formula & case & functional & remark & parent-crystal ΔE vs. bulk monoclinic (P21/c) [meV per cation] \\
\hline
free-standing (110) slab of tetragonal (P42/nmc) ZrO$_{2}$ with 6 cation layers & indexed on a 3.6 × 3.6 × 5.2 Å cell, 1×2 cell, bare, held to its symmetry & HSE06 on r²SCAN+rVV10 geometries & not checked against measurements & 95.3 \\
a free-standing (110) film of 6 cation layers cut from tetragonal (P42/nmc) Hf0.5Zr0.5O2 & indexed on a 3.6 × 3.6 × 5.2 Å cell, Hf and Zr in alternate planes, with 2 HCl taken up on each face per 26 Å² cell & PBEsol on r²SCAN+rVV10 geometries & not checked against measurements & 106.6 \\
freestanding (110)-oriented cubic Fm-3m HfO$_{2}$ thin film with a thickness of 8 cation layers & bare & LDA on r²SCAN+rVV10 geometries & not checked against measurements & 166.0 \\